Task: estimate the r2SCAN meta-GGA result for a neutral vacancy on the N sublattice in Zr3NbN2 (Cmcm) (in the nitrogen-rich limit).
Answer: energy of formation 3.8 eV

Q: What does r²SCAN+rVV10 give for a neutral S vacancy in CdInAsS (R3m) (S-rich)?
A: The energy of formation is 3.1 eV.